First-principles data

Calculations on VZn2Ga (space group P4/mmm) with SCAN (remark: doubtful: it includes the strain energy of another functional's geometry) yield an enthalpy of formation of -0.20 eV per atom.

With rSCAN, we obtain for CsKAg2ZrS4 (space group P2) (remark: doubtful: it includes the strain energy of another functional's geometry) an enthalpy of formation of -1.21 eV per atom.

Calculations on CaAu3B (space group P-6m2) with MACE-MPA-0 (machine-learned potential) yield an enthalpy of formation of -0.07 eV per atom.

Calculations on Au2AgZn (space group P4/mmm) with DFT-HSE06 yield an enthalpy of formation of -0.17 eV per atom.